Computed values

1. Ba2PbI3F3 (P4/nmm): r2SCAN+rVV10 theoretical density 6.18 g cm⁻³, ΔE vs. competing phases 26 meV per atom, atomization energy per atom 4.32 eV/atom
2. Lu6Sb2V (Cmcm, #63): r²SCAN theoretical density 9.71 g cm⁻³, ΔE vs. competing phases 84 meV per atom, atomization energy per atom 4.45 eV/atom, density of states at the Fermi level 0.79 per eV per atom
3. KMgP (P4/nmm): r²SCAN theoretical density 2.10 g cm⁻³, ΔE vs. competing phases -167 meV per atom, atomization energy per atom 2.79 eV/atom
4. MgO3V (R3c, #161): r²SCAN theoretical density 4.16 g cm⁻³, ΔE vs. competing phases 52 meV per atom, atomization energy per atom 5.74 eV/atom
5. B4S5Sn2Ti9 (P3m1, #156): PBE theoretical density 5.23 g cm⁻³, ΔE vs. competing phases 25 meV per atom, atomization energy per atom 5.82 eV/atom, density of states at the Fermi level 0.30 per eV per atom
6. Bi3Cs7Sb6Tl2 (R3m, #160): r2SCAN+rVV10 theoretical density 6.08 g cm⁻³, atomization energy per atom 2.38 eV/atom
7. CaF6Si (R-3, #148): PBE theoretical density 2.45 g cm⁻³, ΔE vs. competing phases -47 meV per atom, atomization energy per atom 5.16 eV/atom [measured: CaF6Si (tetragonal): density = 2.662 g/cm³]
8. NaSrLuCl6 (P-31c): PBE theoretical density 3.13 g cm⁻³, ΔE vs. competing phases 3 meV per atom, atomization energy per atom 3.99 eV/atom
9. MnOsIr3 (Cm): r²SCAN theoretical density 19.55 g cm⁻³, ΔE vs. competing phases 78 meV per atom, atomization energy per atom 6.67 eV/atom, density of states at the Fermi level 0.78 per eV per atom
10. PdSbTe (P213): r2SCAN+rVV10 theoretical density 8.31 g cm⁻³, atomization energy per atom 3.63 eV/atom, density of states at the Fermi level 0.435 per eV per atom
11. LaVO4 (I41/a), no spin: r²SCAN theoretical density 5.22 g cm⁻³, atomization energy per atom 6.60 eV/atom
12. AgO8P2Pb2 (P-1, #2): r²SCAN theoretical density 5.87 g cm⁻³, ΔE vs. competing phases 13 meV per atom, atomization energy per atom 4.76 eV/atom
13. ordered CsIn0.5Al0.5F3 (Fm-3m, #225): r²SCAN theoretical density 4.74 g cm⁻³, ΔE vs. competing phases 35 meV per atom, atomization energy per atom 4.42 eV/atom
14. Cl6OsRb (P4/nmm, #129): r2SCAN+rVV10 theoretical density 3.54 g cm⁻³, ΔE vs. competing phases 26 meV per atom, atomization energy per atom 3.31 eV/atom
15. NaNb2O4 (Pnnm, #58): r²SCAN theoretical density 5.10 g cm⁻³, atomization energy per atom 6.17 eV/atom, density of states at the Fermi level 0.46 per eV per atom
16. FeO8Ti3 (Cmmm, #65): r2SCAN+U theoretical density 4.36 g cm⁻³